Computed values

When a Ga_{Y}⁰ center in tetragonal YCoGa₅ (space group P4/mmm) (calculated in a cell of 28 atoms) is calculated with DFT (PBE), the average outward relaxation of the first-neighbor shell around the defect is -0.050 Å and the max. displacement of host atoms is 0.075 Å. When a V_{Si}⁰ center (site 2 of 2) in tetragonal GeSi₅N₈ (space group I4̄) (calculated in a cell of 28 atoms) is calculated with DFT (PBEsol), the average outward relaxation of the first-neighbor shell around the defect is 0.182 Å and the max. displacement of host atoms is 0.227 Å. We ran DFT (PBEsol) on a V_{Hf}⁰ center in rhombohedral HfZrC₂ (space group R3̄m) (calculated in a cell of 32 atoms) and found that its average outward relaxation of the first-neighbor shell around the defect is 0.089 Å and its max. displacement of host atoms is 0.091 Å. When a Sn_{Ge}⁰ center in tetragonal Sn₂CGe (space group P4̄m2) (calculated in a cell of 32 atoms) is calculated with DFT (PBE), the average outward relaxation of the first-neighbor shell around the defect is 0.124 Å and the max. displacement of host atoms is 0.127 Å. When a V_{Se}⁰ center (site 2 of 4) in trigonal Hf₃SSe₄Te (space group P3m1) (calculated in a cell of 36 atoms) is calculated with PBE+D3(BJ), the average outward relaxation of the first-neighbor shell around the defect is 0.043 Å and the max. displacement of host atoms is 0.043 Å. When an Au_{S}⁰ center in cubic Au₂S (aurous sulfide) (space group Pn3̄m) (calculated in a cell of 24 atoms) is calculated with DFT (PBE), the average outward relaxation of the first-neighbor shell around the defect is 0.252 Å and the max. displacement of host atoms is 0.252 Å. When a neutral W vacancy (site 1 of 4) in W4S5Se3 (space group Cm) (24-atom cell) is calculated with r2SCAN+D3(BJ), the average outward relaxation of the first-neighbor shell around the defect is 0.018 Å and the max. displacement of host atoms is 0.413 Å. When a V_{Se}⁰ center in trigonal Mo₂S₃Se (space group P3̄m1) (calculated in a cell of 36 atoms) is calculated with PBE+D3(BJ), the average outward relaxation of the first-neighbor shell around the defect is -0.034 Å and the max. displacement of host atoms is 0.036 Å. When a Va_{Nb}⁰ center in orthorhombic Nb₂VSi₆ (space group C222) (calculated in a cell of 36 atoms) is calculated with DFT (PBEsol), the average outward relaxation of the first-neighbor shell around the defect is -0.086 Å and the max. displacement of host atoms is 0.180 Å. When a Cd_{Al}⁰ center in rhombohedral ZnCdGaAl₃O₈ (space group R3m) (calculated in a cell of 28 atoms) is calculated with DFT (PBEsol), the average outward relaxation of the first-neighbor shell around the defect is 0.212 Å and the max. displacement of host atoms is 0.269 Å. When a C_{Ge}⁰ center (site 3 of 7) in trigonal Ge₇C (space group P3m1) (calculated in a cell of 32 atoms) is calculated with DFT (r2SCAN), the average outward relaxation of the first-neighbor shell around the defect is -0.293 Å and the max. displacement of host atoms is 0.379 Å. We ran rev-vdW-DF2 on a V_{Mo}⁰ center in hexagonal NbMoSe₂Te₂ (space group P6̄m2) (calculated in a cell of 24 atoms) and found that its average outward relaxation of the first-neighbor shell around the defect is -0.072 Å and its max. displacement of host atoms is 0.083 Å. We ran r2SCAN+rVV10 on a neutral Te vacancy (next to 1 Pd, 2 Pt and 1 Te) in PtPdTe4 (space group P21/c) (24-atom cell) and found that its average outward relaxation of the first-neighbor shell around the defect is 0.019 Å and its max. displacement of host atoms is 0.265 Å. We ran DFT (PBEsol) on a V_{Al}⁰ center (site 4 of 4) in monoclinic InGaAl₂N₄ (space group Cm) (calculated in a cell of 32 atoms) and found that its average outward relaxation of the first-neighbor shell around the defect is 0.300 Å and its max. displacement of host atoms is 0.332 Å. When a V_{C}⁰ center in rhombohedral HfNbC₂ (space group R3̄m) (calculated in a cell of 28 atoms) is calculated with DFT (r2SCAN), the average outward relaxation of the first-neighbor shell around the defect is 0.091 Å and the max. displacement of host atoms is 0.117 Å. We ran r2SCAN+rVV10 on a V_{Se}⁰ center (site 3 of 4) in hexagonal NbWMo₂Se₈ (space group P6̄m2) (calculated in a cell of 36 atoms) and found that its average outward relaxation of the first-neighbor shell around the defect is 0.018 Å and its max. displacement of host atoms is 0.088 Å. We ran PBE+D3(BJ) on a neutral Ge vacancy in Ge2CO2 (space group I-4m2) (25-atom cell) and found that its average outward relaxation of the first-neighbor shell around the defect is -0.034 Å and its max. displacement of host atoms is 0.736 Å. When a neutral Cl vacancy (site 2 of 2) in CsRbO6Cl2 (space group R3m) (30-atom cell) is calculated with DFT (PBE), the average outward relaxation of the first-neighbor shell around the defect is -0.481 Å and the max. displacement of host atoms is 1.582 Å. We ran DFT (r2SCAN) on a neutral Zn-on-Cd antisite (site 2 of 2) in MgCd2ZnO4 (space group Pm) (32-atom cell) and found that its average outward relaxation of the first-neighbor shell around the defect is -0.187 Å and its max. displacement of host atoms is 0.234 Å. We ran DFT (PBEsol) on a Ni_{Co}⁰ center in rhombohedral CoNiCu₄ (space group R3̄m) (calculated in a cell of 24 atoms) and found that its average outward relaxation of the first-neighbor shell around the defect is -0.003 Å and its max. displacement of host atoms is 0.005 Å. We ran DFT (PBEsol) on a V_{Hf}⁰ center (site 1 of 3) in monoclinic Hf₅ZrN₆ (space group P2/m) (calculated in a cell of 24 atoms) and found that its average outward relaxation of the first-neighbor shell around the defect is 0.092 Å and its max. displacement of host atoms is 0.097 Å. When a V_{O}⁰ center in rhombohedral MgZnO₂ (space group R3̄m) (calculated in a cell of 28 atoms) is calculated with DFT (PBEsol), the average outward relaxation of the first-neighbor shell around the defect is -0.072 Å and the max. displacement of host atoms is 0.240 Å. We ran PBE+D3(BJ) on a neutral S-on-Te antisite (3-fold site) in Bi4S3Te3 (space group P-1) (30-atom cell) and found that its average outward relaxation of the first-neighbor shell around the defect is -0.075 Å and its max. displacement of host atoms is 0.136 Å. When a V_{In}⁰ center (site 2 of 4) in triclinic In₄GaAlAs₆ (space group P1) (calculated in a cell of 36 atoms) is calculated with DFT-LDA, the average outward relaxation of the first-neighbor shell around the defect is -0.416 Å and the max. displacement of host atoms is 0.513 Å.